Calculated properties

Formula  Symmetry  Case  Method  Remark  Result
cubic LiO8Ti4Zn  F-43m  (110) surface plane  DFT (r2SCAN)  -  surface energy 1.20 J m-2
orthorhombic O3Tl2Zr  Cmcm  -  DFT (r2SCAN)  -  theoretical E_gap 1.78 eV
orthorhombic Mg4NbRh4Zn  Cmmm  -  DFT (r2SCAN)  -  net magnetic moment μ 0.00 Bohr magnetons per atom
monoclinic AlB2P3  Cc  -  hybrid DFT (HSE06)  -  theoretical smallest direct gap 2.04 eV
Tm3Pt3Ga8  Immm  (121) surface  DFT (r2SCAN)  -  surface energy 1.40 J m-2
tetragonal Bi2ClO2Se  P4/nmm  -  r²SCAN+rVV10  -  ρ_calc 8.08 g/cm3; energy relative to the most stable decomposition products 126 meV atom⁻¹; crystal binding energy relative to isolated atoms 3.56 eV per atom; electronic density of states at the Fermi level N(E_F) 0.15 per eV per atom
hexagonal O3RaTc  P63/mmc  -  DFT (r2SCAN)  -  net magnetic moment μ 0.00 Bohr magnetons per atom
monoclinic AuBi3Ni  P21/m  -  r²SCAN+rVV10  -  E_f 0.01 eV per atom
monoclinic Al4Sb2SeTe2  Cc  Mg incorporated on the Al sublattice  a hydrogen-like model (on r²SCAN+rVV10's band mass)  a hydrogen-like estimate  min(E_T − E_V, E_C − E_T) for the deepest defect level 0.07 eV; ionisation energy of the Mg acceptor (E_A − E_VBM) 0.07 eV
GaGe2Si15Te2  Cmc21  -  hybrid DFT (HSE06)  -  theoretical E_gap 0.95 eV
CoV2O4  Fd-3m  -  DFT (r2SCAN)  -  weighted surface energy of the Wulff shape 1.45 J m-2; Wulff shape flatness 1; degree of elongation of the equilibrium particle shape 1; particle sphericity from the Wulff construction 0.95; formation energy E_f of 5 nm NPs -2.139 eV per atom
monoclinic CaCeN3Ti  C2/c  -  DFT (r2SCAN)  -  net magnetic moment μ 0.17 Bohr magnetons per atom
hexagonal B3LiNa2Si3  P63/mcm  -  DFT (r2SCAN)  -  net magnetic moment μ 0.00 Bohr magnetons per atom
tetragonal B2Cr3  P4/mbm  -  DFT (r2SCAN)  -  net magnetic moment μ 0.07 Bohr magnetons per atom
rhombohedral C2HfPa  R-3m  -  DFT (r2SCAN)  -  incompressibility 215 GPa
rhombohedral BCAO  R-3  -  DFT (r2SCAN)  -  incompressibility 67 GPa
tetragonal GeSe2SiZr2  P-4m2  -  DFT (r2SCAN)  -  ρ_calc 6.45 g/cm3; energy relative to the most stable decomposition products 5 meV atom⁻¹; crystal binding energy relative to isolated atoms 5.35 eV per atom; electronic density of states at the Fermi level N(E_F) 0.10 per eV per atom
LaZr2Pt  P42/n  -  DFT (r2SCAN)  -  weighted surface energy of the Wulff shape 1.03 J m-2; dominant facet family's share of the equilibrium crystal shape (ECS) area 52 %; Wulff shape flatness 1; degree of elongation of the equilibrium particle shape 1.2; particle sphericity from the Wulff construction 0.91; formation energy E_f of 5 nm NPs -0.279 eV per atom
orthorhombic CuO5TaTi  Pnma  -  hybrid DFT (HSE06)  -  theoretical E_gap 2.33 eV
LiTiO2F  C2/m  -  GW (G₀W₀@r²SCAN)  -  theoretical E_gap 6.05 eV
Pt2PbSn  P-6m2  -  DFT (r2SCAN)  -  rigidity modulus 40 GPa; Young's modulus (Y) 109 GPa
WNiB  Pnma  (001) surface, no spin  DFT (r2SCAN)  -  work function 4.96 eV
KZr3O2N2  P63/mmc  -  DFT (r2SCAN)  -  rigidity modulus 98 GPa; Young's modulus (Y) 246 GPa
monoclinic LuNO2Si  C2/c  (11-1) surface plane  DFT (r2SCAN)  -  surface energy 1.43 J m-2
monoclinic O12Si5Zn2  P2  (100) surface plane  DFT (r2SCAN)  -  r2SCAN molecular adsorption energy of CH4 -0.18 eV
tetragonal CoLi2N  P4/mmm  -  DFT (r2SCAN)  -  ρ_calc 2.50 g/cm3; energy relative to the most stable decomposition products 34 meV atom⁻¹; crystal binding energy relative to isolated atoms 3.51 eV per atom
HfZrO4  P212121  -  DFT (r2SCAN)  -  net magnetic moment μ 0.00 Bohr magnetons per atom
X2-scandium oxyorthosilicate  -  -  hybrid DFT (HSE06)  -  theoretical smallest direct gap 6.43 eV
Ti2NiPd5  Cmcm  -  DFT (r2SCAN)  -  incompressibility 200 GPa
double perovskite Ba2O6ReY  -  (100) surface plane  DFT (r2SCAN)  on the BaO side of (100), with the saddle 0.10 eV below the gas  r²SCAN barrier height E_b for dissociative chemisorption of gaseous H2 0 eV
Sr4La2Bi2Zn3NiTa4O24  P-1  -  hybrid DFT (HSE06)  -  theoretical E_gap 4.69 eV
tetragonal Ge5Sb5Ti4W  P4/n  -  DFT (r2SCAN)  -  ρ_calc 8.02 g/cm3; energy relative to the most stable decomposition products 26 meV atom⁻¹; crystal binding energy relative to isolated atoms 4.26 eV per atom; electronic density of states at the Fermi level N(E_F) 0.34 per eV per atom